[DD-r2SCAN + one-dimensional multiphonon theory with HSE06 coupling] InGaZnO4 in P2/m, Li on Zn's site, with its cations ordered, net spin 1 μB at charge 0 and 0 μB at charge -1 (remark: from an extrapolated curve; other routes probably dominate; near or past the s-wave limit, so it only shows fast capture; such values missed their lab check badly, and real capture can be far faster): hole capture cross section by direct multiphonon emission at 300 K for the defect in charge state -1 = 2.8e-14 cm²
[r2SCAN + one-dimensional multiphonon theory with HSE06 coupling] baddeleyite-type hafnium(IV) oxide, hafnium vacancy (VHf), spin magnetic moments of 1 and 0 μB in charge states -1 and -2, respectively, metastable in charge state -2 (remark: one charge is never the lowest (negative U); one vibration describes it poorly; depends on where the coupling is taken; such values missed their lab check badly, and real capture can be far faster): electron capture cross-section σn at 300 K via direct multiphonon emission, defect charge q = -1 before capture = 8.8e-20 cm²